DFT results

Formula & Symmetry & Case & Theory & Result \\
\hline
Sc$_4$Ir$_2$In & #166 & Pd substitutional on Ir, on 1 of 8 sublattice sites & DFT (r2SCAN) & substitutional energy 0.51 eV \\
CoC$_4$N$_2$H$_8$O$_4$ & #12 & nanosheet, N = 2 layers & r²SCAN+rVV10 & net magnetic moment μ 0.16 μB per atom \\
Zr$_2$Se & #194 & (11-20) facet, 6.9 Å thick film & PET-MAD-S 1.6 (machine-learned potential) & surface energy 1.62 J m-2 \\
LaPTe & #62 & - & DFT (r2SCAN) & formation energy -1.42 eV atom⁻¹ \\